Computed values

Task: estimate the RPBE ΔSCF on r2SCAN+rVV10 geometries result for an F atom (bonded to 3 Co of the surface; one of 2 alike) of reacted F2 (split into 2 × F (on Co)) on bare Co(0001) (coverage 1.19 per nm²) (remark: its lab check passed, but had no case like this; other products may be lower).
Answer: core-level F 1s binding energy (from the Fermi level, calibrated to one measured line) 683.76 eV

Task: estimate the r2SCAN ΔSCF on r2SCAN+rVV10 geometries result for an F atom (bonded to Si of the surface) of reacted SiF4 (split into F3Si (on Si) and F (on Si)) on clean Si(100)-p(2×2) surface with asymmetric dimers (θ = 0.85 nm⁻²) (remark: its lab check passed, but had no case like this; other products may be lower).
Answer: core-level F 1s binding energy (from the vacuum level of the adsorbate-free surface, calibrated to one measured line) 690.51 eV